r2SCAN+rVV10 run on a single Mo adatom on monolayer WSe2 under 1.5% of biaxial tension finished: shortest interatomic distance to Se at the equilibrium adsorption site (lowest in energy) = 2.82 Å, had at the global-minimum site (zero at the clean surface's outermost atom) = 2.05 Å, Bader charge at the most stable site = 0.36 e, Hirshfeld spin moment (absolute value) of the adsorbed atom at its global-minimum adsorption site = 4.96 Bohr magnetons